Computed values

compound & space group & method & formation energy [eV/atom] \\
\hline
rhombohedral Be₂BO₃F & R32 & DFT-PBE & -2.80 \\
K2Co2Te2Cl & Cmmm & r2SCAN+rVV10 & -0.89 \\
Lu2Hf3O9 & P1 & DFT-PBE & -3.45 \\
SiCl2 & R-3 & r2SCAN+D4 & -1.15 \\
monoclinic ScAc₂LuO₆ & P2₁/c & DFT-HSE06 & -3.60 \\
tetragonal CoLi₂H₇ & P4₂nm & DFT-r2SCAN & -0.21 \\
rhombohedral Mo₆NaSe₂S₆ & R3̄ & DFT-r2SCAN & -0.83 \\
monoclinic Cs₂OHCl & P2₁/m & r2SCAN+rVV10 & -1.79 \\